Computed values

Q: What does r²SCAN give for the (1 0 1) surface of La2Y3Pt4 intermetallic (P2_1/c, monoclinic)?
A: The γ_surf is 1.07 J/m².

Q: What does r2SCAN+rVV10 give for the (1 0 1) surface of NbSe3 (niobium selenide) (P2_1/m, monoclinic)?
A: The γ_surf is 0.18 J/m².

Task: estimate the GW (G₀W₀@r2SCAN) result for Ti7SnO16 (P1) (start: r²SCAN).
Answer: calculated E_gap 4.21 eV

Q: What does r²SCAN give for Cr47Ge16 (chromium germanide) (P-4m2, tetragonal) (spin-unpolarized)?
A: The average volume per atom is 11.9 Å³/atom.